{"compound": "Aurivillius-phase calcium bismuth tantalate", "space_group": "Cmc2_1, #36", "method": "r2SCAN", "root-mean-square displacement of tantalum atoms along a at 298 K [Å]": 0.062, "r.m.s. amplitude of vibration of tantalum parallel to the b axis at 298 K [Å]": 0.055, "root-mean-square displacement of tantalum along the c axis at 298 K [Å]": 0.055, "root-mean-square displacement of oxygen atoms along a at 298 K [Å]": 0.086, "r.m.s. amplitude of vibration of oxygen parallel to the b axis at 298 K [Å]": 0.085, "root-mean-square displacement of oxygen along the c axis at 298 K [Å]": 0.090}
{"compound": "MnGa4O8", "space_group": "C2/m", "method": "r2SCAN+U", "root-mean-square displacement of manganese atoms along a at 298 K [Å]": 0.064, "r.m.s. amplitude of vibration of manganese parallel to the b axis at 298 K [Å]": 0.052, "root-mean-square displacement of manganese along the c axis at 298 K [Å]": 0.054, "root-mean-square displacement of gallium atoms along a at 298 K [Å]": 0.065, "r.m.s. amplitude of vibration of gallium parallel to the b axis at 298 K [Å]": 0.057, "root-mean-square displacement of gallium along the c axis at 298 K [Å]": 0.064}
{"compound": "MgCoTeO6", "space_group": "P-31c, #163", "method": "r2SCAN+U", "root-mean-square displacement of magnesium along the c axis at 298 K [Å]": 0.076, "root-mean-square displacement of magnesium perpendicular to the c axis at 298 K [Å]": 0.078, "root-mean-square displacement of cobalt along the c axis at 298 K [Å]": 0.063, "root-mean-square displacement of cobalt perpendicular to the c axis at 298 K [Å]": 0.054, "root-mean-square displacement of tellurium along the c axis at 298 K [Å]": 0.063, "root-mean-square displacement of tellurium perpendicular to the c axis at 298 K [Å]": 0.052}
{"compound": "BaGd2ZnO5", "space_group": "Pnma, #62", "method": "r2SCAN", "root-mean-square displacement of zinc atoms along a at 298 K [Å]": 0.079, "r.m.s. amplitude of vibration of zinc parallel to the b axis at 298 K [Å]": 0.078, "root-mean-square displacement of zinc along the c axis at 298 K [Å]": 0.067, "root-mean-square displacement of oxygen atoms along a at 298 K [Å]": 0.087, "r.m.s. amplitude of vibration of oxygen parallel to the b axis at 298 K [Å]": 0.091, "root-mean-square displacement of oxygen along the c axis at 298 K [Å]": 0.090}
{"compound": "CrVO4-type vanadium(III) phosphate", "method": "r2SCAN+U", "root-mean-square displacement of oxygen atoms along a at 298 K [Å]": 0.077, "r.m.s. amplitude of vibration of oxygen parallel to the b axis at 298 K [Å]": 0.074, "root-mean-square displacement of oxygen along the c axis at 298 K [Å]": 0.077}
{"compound": "CaZnSi2N4", "space_group": "I-4, #82", "method": "r2SCAN", "root-mean-square displacement of nitrogen along the c axis at 298 K [Å]": 0.079, "root-mean-square displacement of nitrogen perpendicular to the c axis at 298 K [Å]": 0.067}
{"compound": "Na4Sn2Si3O12", "space_group": "R-3c, #167", "method": "r2SCAN", "root-mean-square displacement of oxygen along the c axis at 298 K [Å]": 0.104, "root-mean-square displacement of oxygen perpendicular to the c axis at 298 K [Å]": 0.108}
{"compound": "MgSc2SnO6", "space_group": "R3, #146", "method": "r2SCAN", "root-mean-square displacement of oxygen along the c axis at 298 K [Å]": 0.075, "root-mean-square displacement of oxygen perpendicular to the c axis at 298 K [Å]": 0.070}